Simulation summary

LaScAl2O6 (space group P-3m1, #164) (under uniaxial strain of +0.5% in the [11-20] direction) was studied in GW (G0W0@r²SCAN), where its computed electronic band gap equals 5.37 eV.